Simulation summary

Al(CH2CHCH2)Cl2 adsorbed on Al/Ir-terminated IrAl(110) by rev-vdW-DF2 => shortest bond from adsorbate Al to surface Ir 2.48 Å, shortest bond from adsorbate Al to surface Al 2.89 Å, shortest bond from adsorbate C to surface Ir 2.21 Å, shortest bond from adsorbate Cl to surface Ir 2.52 Å, Al-C bond length within the adsorbate 2.05 Å, longest C-C bond length within the adsorbate 1.51 Å
AlHMe2 adsorbed on Ir(111), with a quarter layer of O in fcc hollows (2×2), coverage 0.98 per nm², reacted: split into AlCH3 (on Ir and O), H (on Ir) and CH3 (on O), 1 Al-H and 1 Al-C bonds opened by rev-vdW-DF2 => shortest bond from adsorbate Al to surface Ir 2.51 Å